Calculated properties

alpha-quartz silica (space group P3221), complex of substitutional C on the O site and substitutional C on the O site, charge +1, spin 1/2, about C1 symmetry, nucleus: Si with 3 O at 1.60 to 1.61 Å and 1 C at 1.87 Å, 1.87 Å from the atom with the most spin by r2SCAN on HSE06 geometries (remark: this charge is never the stable one) => net spin on the atom (in its Voronoi cell) 0.027 electrons
monoclinic InGaZnO4 (IGZO) (space group P2/m), substitutional Se on the O site, Ga and Zn ordered in rows, charge +1, spin 1/2, on the O site with 2 Ga and 2 Zn at a mean 2.03 Å, about Cs symmetry, nucleus: In with 6 O at 2.12 to 2.27 Å, 3.44 Å from the atom with the most spin by HSE06 (remark: this charge is never the stable one; the isotropic part lacks core polarization) => principal ¹¹⁵In hyperfine value (smallest in size) -30.3 MHz, principal ¹¹⁵In hyperfine value (middle in size) -30.6 MHz, principal ¹¹⁵In hyperfine value (largest in size) -32.3 MHz